First-principles data

Be/Ge co-doped rocksalt GaN with 12.5% Be and 12.5% Ge on the cation sites, relaxed lattice parameters and positions (zero stress), one Ga36Be6Ge6N48 SQS, no configurational averaging
functional: PBEsol
remark: not checked against measurements
lattice parameter a: 4.212 Å

wurtzite GaN with Sr on 4.17% of the cation sites and Ge on 4.17% of the cation sites, stress-free, one quasi-random Ga44Sr2Ge2N48 cell
functional: PBEsol
remark: not checked against measurements
lattice parameter a: 3.211 Å
lattice parameter c: 5.225 Å

zincblende ZnO with 2.08% Zr and 2.08% charge-compensating vacancies on the cation sublattice, relaxed lattice parameters and positions (zero stress), one Zn46ZrO48 SQS, no configurational averaging
functional: PBEsol
remark: not checked against measurements
lattice parameter a: 4.558 Å

layered hexagonal (held flat) GaN with Li on 16.7% of the cation sites and Nb on 16.7% of the cation sites, stress-free, one quasi-random Ga32Li8Nb8N48 cell
functional: r2SCAN+rVV10
remark: not checked against measurements
lattice parameter a: 3.375 Å
lattice parameter c: 4.596 Å

TiO2 (anatase, 16 f.u.) with Ti partially replaced by 1 Er and 1 Ta, lowest-energy configuration found, zero stress, space group P1, axes of the ideal anatase cell with a ≤ b
functional: r2SCAN+rVV10
remark: not checked against measurements
lattice parameter a: 3.804 Å
b-axis length: 3.805 Å
c: 9.707 Å
volume per formula unit: 35.12 Å^3
max(abs(α − 90°), abs(β − 90°), abs(γ − 90°)): 0.2 deg

layered hexagonal (held flat) AlN with Zn on 4.17% of the cation sites and O on 4.17% of the anion sites, stress-free, one quasi-random Al46Zn2N46O2 cell
functional: r²SCAN
remark: not checked against measurements
lattice parameter a: 3.297 Å
lattice parameter c: 4.160 Å

vacancy-compensated Sn-doped rocksalt ZnO (Sn on 4.17% and vacancies on 4.17% of all cation sites), relaxed lattice parameters and positions (zero stress), one Zn44Sn2O48 SQS, no configurational averaging
functional: r2SCAN+rVV10
remark: not checked against measurements
lattice parameter a: 4.267 Å

layered hexagonal (held flat) ZnO with Li on 25% of the cation sites and In on 25% of the cation sites, stress-free, one quasi-random Zn24Li12In12O48 cell
functional: PBEsol
remark: not checked against measurements
lattice parameter a: 3.498 Å
lattice parameter c: 4.481 Å